First-principles data

Task: estimate the HISS result for a neutral Sn-on-Au antisite (site 3 of 3) in Pd7Au6Sn3 intermetallic (P4/mmm) (periodic cell with 32 atoms).
Answer: electronic density of states near the Fermi level (within about 0.4 eV) 0.256 states/eV per atom

Q: What does rev-vdW-DF2 give for a neutral interstitial H atom in Ge2Nb5Sb (I4/mcm) (periodic cell with 32 atoms)?
A: The electronic density of states near the Fermi level (within about 0.4 eV) is 0.589 states/eV per atom.

Task: estimate the PBEsol result for a neutral Nb-on-Al antisite (site 1 of 6) in Ta2NbNi3Al6 (Cm) (36-atom cell).
Answer: electronic density of states near the Fermi level (within about 0.4 eV) 0.631 states/eV per atom

Task: estimate the HSE06+D3(BJ) result for Ta5CdS12 (P3) (far pair).
Answer: electronic density of states near the Fermi level (within about 0.4 eV) 0.266 states/eV per atom

Q: What does PBEsol give for the calcium magnesium platinum germanide Ca2MgPt4Ge3 (C222)?
A: The electronic density of states near the Fermi level (within about 0.4 eV) is 0.503 states/eV per atom.

Task: estimate the TASK result for a Sn substitutional on Ge in GeN2Ti4 (Cmcm) (1 of 6 replaced).
Answer: electronic density of states near the Fermi level (within about 0.4 eV) 0.451 states/eV per atom

Task: estimate the PBEsol result for a P substitutional on C (next to 3 Nb, 1 Ta and 2 Ti) in titanium niobium tantalum carbide TiNb4TaC6 (P1) (1 of 18 replaced).
Answer: electronic density of states near the Fermi level (within about 0.4 eV) 0.341 states/eV per atom

Task: estimate the HSE06 result for a Si substitutional on In in Al5AsInN5 (P3m1) (1 of 4 replaced).
Answer: electronic density of states near the Fermi level (within about 0.4 eV) 0.070 states/eV per atom

Task: estimate the AM05 result for a neutral Pd monovacancy (11-fold site) in palladium copper arsenide Pd5CuAs (P4/mmm) (periodic cell with 28 atoms).
Answer: electronic density of states near the Fermi level (within about 0.4 eV) 0.628 states/eV per atom

Q: What does BEEF-vdW give for La2YPt4Ga3 (C222)?
A: The electronic density of states near the Fermi level (within about 0.4 eV) is 0.669 states/eV per atom.

Q: What does r2SCAN+D3(BJ) give for a neutral Ti-on-Ta antisite (site 1 of 2) in C6Si3Ta2Ti (P3m1) (periodic cell with 36 atoms)?
A: The electronic density of states near the Fermi level (within about 0.4 eV) is 0.289 states/eV per atom.

Q: What does optB88-vdW give for a vanadium substitutional on Ti in TiRh4Zn2Al intermetallic (P4/mmm) (1 of 4 replaced)?
A: The electronic density of states near the Fermi level (within about 0.4 eV) is 0.274 states/eV per atom.

Q: What does PBEsol+SOC give for rutile O2V?
A: The electronic density of states near the Fermi level (within about 0.4 eV) is 0.564 states/eV per atom, the highest spin moment of any atom is 1.030 Bohr magnetons and the maximum absolute m_orb over all atomic sites is 0.022 Bohr magnetons.

Task: estimate the vdW-DF3-opt1 result for Ti substituting for V in VRh3 (Pm-3m) (12.5% Ti).
Answer: electronic density of states near the Fermi level (within about 0.4 eV) 0.742 states/eV per atom

Q: What does PBEsol give for a Sr substitutional on Ru in RuSn2 intermetallic (I4/mcm) (1 of 8 replaced)?
A: The electronic density of states near the Fermi level (within about 0.4 eV) is 0.523 states/eV per atom.

Task: estimate the r2SCAN+SOC result for a neutral Hf monovacancy in HfTiZn2 intermetallic (Fm-3m) (periodic cell with 32 atoms).
Answer: electronic density of states near the Fermi level (within about 0.4 eV) 0.700 states/eV per atom